Computed values

compound  space group  case  functional  remark  ²⁹Si isotropic hf coupling (Axx + Ayy + Azz)/3 [MHz]  ²⁹Si dipolar hyperfine coupling T (A∥ = a_iso + 2T) [MHz]
diamond cubic Si  Fd-3m  As on Si's site next to Zn on Si's site, charge 0, spin 1/2, about Cs symmetry, nucleus: Si with 4 Si at 2.36 to 2.37 Å, 2.36 Å from the atom with the most spin, mean of 2 alike  PBEsol on HSE06 geometries  the isotropic part lacks core polarization  -7.22  -4.10